DFT results

With WC, we obtain for CsCl-type TaW a N(E) within ~0.2 eV of E_F of 0.719 states/eV per atom and a mean magnitude of the group velocity on the Fermi surface of 6.872 10⁵ m/s. With GGA-PBE, we obtain for orthorhombic Zr₃CN₂ (Immm) (under uniaxial strain of -2% in the [001] direction) a N(E) within ~0.2 eV of E_F of 0.280 states/eV per atom, an energy difference ΔE with respect to the unstrained lattice of 6.173 meV atom⁻¹ and a longitudinal stress in uniaxial tension (+) or compression (−) of -8.056 GPa. Calculations on CsCl-type RuZr with r²SCAN yield a N(E) within ~0.2 eV of E_F of 0.253 states/eV per atom and a mean magnitude of the group velocity on the Fermi surface of 6.777 10⁵ m/s. With MS2, we obtain for orthorhombic Ag₂YTe₂F (Cmmm) a N(E) within ~0.2 eV of E_F of 0.216 states/eV per atom. Calculations on orthorhombic Au₃Zn₃Ga₂ (Amm2) with rev-vdW-DF2 (remark: doubtful) yield a N(E) within ~0.2 eV of E_F of 0.211 states/eV per atom. With MS2, we obtain for Te (Pm-3m) (+0.75% biaxial strain in the (110) plane) a N(E) within ~0.2 eV of E_F of 0.561 states/eV per atom, an energy difference ΔE with respect to the unstrained lattice of 0.726 meV atom⁻¹ and a half-trace of the in-plane stress tensor (compression negative) of 0.412 GPa. Calculations on tetragonal ZrCr₂N₃ (I4/mmm) with GGA-PBE (remark: not the ground state) yield a N(E) within ~0.2 eV of E_F of 0.262 states/eV per atom, a spin polarization around the Fermi energy of 9.74 % and a largest local spin magnetic moment μ_spin of 2.910 μ_B. Calculations on cubic Cu (Im-3m) with GGA-PBEsol yield a N(E) within ~0.2 eV of E_F of 0.307 states/eV per atom, a mean magnitude of the group velocity on the Fermi surface of 10.85 10⁵ m/s and an energy relative to the face-centred cubic (fcc) structure of 41.99 meV atom⁻¹.